RPBE//rev-vdW-DF2 gives (CH3)2NNH2 on the mixed nitrogen/titanium-terminated TiN (100) surface (remark: the same calculation in rev-vdW-DF2 missed its lab check) an adsorption energy (negative values indicate binding) of -0.02 eV and a ΔE$_{form}$ with CH$_{4}$, NH$_{3}$ and H$_{2}$ gases as the energy reference of 3.89 eV.

r2SCAN + Landauer transport gives the C11b MoSi$_{2}$ (112)[1$\bar{1}$0] symmetric tilt GB with Co on Mo sites (2.44 solute atoms per nm²) (remark: this method missed its lab check on pure metals' clean boundaries; the functionals differ widely on the added resistance; may not be converged; sensitive to the cell, as the crystal has few channels) a solute-induced increase in specific grain boundary resistance of 1.2 fΩ m², an ASR (area-specific resistance) of 16.1 fΩ m², an average reflection probability R of 67.6 % and a Landauer conductance per unit area of 0.04209 ×10¹⁵ S/m².

PBEsol gives the band of the Ge-Cl stretch of Cl bonded to Ge (one mode per cell) at the reacting site before the step Cl* + H* → HCl(g) (at the two atoms of one dimer (Ge-Cl and Ge-H)) on (001)-oriented silicon (2×1 surface, bare apart from the active site) (2.4 nm² cell) (remark: not checked against measurements) an integrated IR absorption intensity per cell, polarised along the surface normal of 15 km/mol.

r2SCAN+rVV10 predicts that the reaction AlCH3(g) → AlCH3* (adsorption of a growth species) on clean (11$\bar{2}$0)-oriented GaN surface (1.14 nm² cell) has a change in the cell's outward dipole (with the molecule adsorbed, from the slab before adsorption) of 0.35 e Å.

r2SCAN ΔSCF predicts that the F–F complex (F$_{C}$–F$_{i}$) in 4H-carborundum (4H polytype, charge 0, on the C site with 4 Si at 1.89 Å, atom: F with 2 Si at 1.76 to 1.82 Å and 1 F at 2.04 Å, part of the defect) (remark: such values missed their lab check, which had only other elements) has an initial-state contribution to the F 1s core-level shift relative to substitutional F on the C site in charge state +1 of -1.05 eV.

B2GP-PLYP-D3(BJ)//ωB97X-D3(BJ) gives ion-pair production in the gas phase (e + SnOCl → SnO⁺ + Cl⁻ + e) (remark: not checked against measurements) a thermochemical onset at 0 K of 7.90 eV.

PBEsol + Kubo-Greenwood predicts that randomly placed interstitial H atoms in Ta (Im-3m) (6.0 per 100 lattice sites, atoms at rest, averaged over directions) (remark: not checked against measurements) has a residual (zero-temperature) resistivity of 4.3 μΩ cm and a residual resistivity per unit defect concentration of 0.72 μΩ cm per % of sites.

r2SCAN with a full core hole gives an O atom (neighbours Ga at 1.90 Å (which has 5 O), In at 2.09 Å (6 O), In at 2.10 Å (5 O); 2.55 Å from the defect) at an O vacancy (charge +2; the missing O was bonded to 2 In and 1 Zn; nearest metals Zn at 2.1 Å, In at 2.2 Å, In at 2.4 Å, Ga at 3.1 Å and Ga at 3.4 Å) in amorphous InGaZnO4 (1 eV broadening, energy scale calibrated to ZnO's measured peak) (remark: not checked against measurements; a learned potential made the glass) an O K-edge XAS peak cross-section (1st of 2 peaks) of 0.82 Mb and a σ$_{peak}$ (O K-edge, 2nd of 2 peaks) of 1.02 Mb.

ωB97M-V/SMD//B3LYP-D4 with no outer waters and a literature proton hydration energy gives the reaction [AsCl$_{2}$(OH)] + Cl⁻ + H⁺ ⇌ [AsCl$_{3}$] + H$_{2}$O in aqueous solution (remark: not checked against measurements, and ωB97M-V/SMD's mean absolute error on binding constants is 8.1 log units) a base-10 logarithm of the equilibrium constant at 25 °C of -0.6 and a Δ$_{r}$G° at 25 °C of 3.2 kJ mol⁻¹.

HSE06 on r2SCAN geometries predicts that a Ga atom (bonded to 4 O; 2.75 Å from the defect) at an O vacancy holding two H (charge 0; as two H on metals; the missing O was bonded to 3 In and 1 Ga; nearest metals Ga at 1.9 Å, In at 2.3 Å, In at 2.3 Å, In at 2.4 Å and In at 3.5 Å) in amorphous In-Ga-Zn oxide (In:Ga:Zn = 5:1:3) (remark: such values missed their lab check; a learned potential made the glass) has a nuclear quadrupole coupling constant C_Q of ⁷¹Ga of -9.5 MHz.

CCSD(T)//ωB97X-D3(BJ) predicts that the gas-phase dissociative ionization e⁻ + Ru(CO)2(CNMe) → Ru(CO)(CNMe) + CO⁺ + 2 e⁻ (CNMe: methyl isocyanide) (remark: not checked against measurements; a ground state's spin is unsure) has a thermochemical onset at 0 K of 15.80 eV.

ωB97X-D3(BJ) predicts that gaseous HfCp2Br⁺ (singlet, cation of: bromobis(cyclopentadienyl)hafnium) has a zero-point energy correction of 4.680 eV.

r2SCAN+rVV10//rev-vdW-DF2 gives the bond scission of adsorbed CH$_{3}$N(CH)CH$_{2}$CN(CH$_{3}$)CH$_{3}$ that gives CH$_{3}$N(C)CH$_{2}$CN(CH$_{3}$)CH$_{3}$* and H* on nickel (111) (remark: not checked against measurements) a ΔE of reaction with adsorbates at infinite separation of -0.40 eV.

B2GP-PLYP-D3(BJ)//ωB97X-D3(BJ) predicts that the gas-phase dissociative electron attachment e⁻ + AlH3(NEtMe2) → AlH3⁻ + NEtMe2 (remark: not checked against measurements) has a thermochemical onset at 0 K of 1.08 eV.

r2SCAN+rVV10 gives atomic H adsorbed on bare wurtzite ZnO(10-10) (coverage 0.75 per nm²) (remark: a self-trapped state could be lower; the gap nearly closes, so it's sensitive to the cell and method) a nonlocal vdW term of the adsorption energy of -0.06 eV, a ΔE$_{ZPE}$ on adsorption of 0.31 eV and a maximum harmonic frequency of the adsorbate of 3658 cm^-1.

rev-vdW-DF2 predicts that Ni_Al in CuAl$_{2}$(001) (θ phase, Al termination, depth 2.3 Å) has a perpendicular height of nickel measured from the outermost atoms of the clean surface of -2.57 Å, a distance of Ni from the ideal lattice position of 0.37 Å, a closest nickel–aluminum contact distance of 2.43 Å, a closest nickel–copper contact distance of 2.58 Å, a Bader effective charge of Ni of -0.89 e and a largest host-lattice atomic displacement u$_{max}$ of 0.45 Å.